First-principles data

inward diffusion of H at the Ru(10-10) surface, the most weakly bound atom of an adsorbed layer of 14.4 H atoms/nm² (10 per cell), with the others left on the surface, from its most stable site up to 2.15 Å deep to that 2.15 to 4.3 Å deep / BEEF-vdW on rescaled rev-vdW-DF2 geometries (remark: not checked against measurements) / Ea (overall, without ZPE): 0.67 eV
α-cristobalite SiO2(101) with 4.9 single silanols per nm², etch step (*O)2SiF2 + HCl(g) + NH3(g) → (*O)SiClF2 + *OH + NH3(g) (HCl breaking the Si-O back bond, with NH3 as the proton's relay; once the site has reacted with 1 HF), 1.63 nm² cell / HSE06-D3(BJ)//r2SCAN+rVV10 with a ωB97M-V cluster correction (remark: r2SCAN+rVV10 missed its lab check on barriers; a better way to the gas may need less; a higher saddle may lie on the way; a proton is already shared or passed in the adsorbed state; the saddle covers only a later part of the step) / effective barrier (largest energy rise from an earlier to a later state along the pathway, including desorption): 2.05 eV